Simulation summary

| formula | symmetry | system | method | result |
|---|---|---|---|---|
| Al4ZnFeMn9B10 | Amm2, orthorhombic | double counting: fixed, bands: r2scan, kelvin: 600 | r²SCAN+DMFT at 600 K with a fixed double counting | magnetic-ion PDOS normalized to the total DOS at the poorer DMFT gap edge (0 when the gap is absent or determined by a wide band) 0.00 % |
| AgGaI4 | I-4 | - | r2SCAN | net magnetic moment μ 0.00 μ_B/atom |